DFT results

We ran DFT (r2SCAN) on FeCo7 (Pmmm) and found that its shear modulus is 86.7 GPa, its modulus of elasticity is 228 GPa, its Poisson's ratio σ is 0.32, its mass density is 8.88 g/cc, its bulk modulus is 207 GPa and its universal elastic anisotropy index is 2.8.
When MgScAlO4 (R3m) is calculated with DFT (r2SCAN), the C11 is 291 GPa, the C12 is 135 GPa, the C13 is 122 GPa, the C33 is 283 GPa, the C44 is 83.2 GPa and the C14 is -8.8 GPa.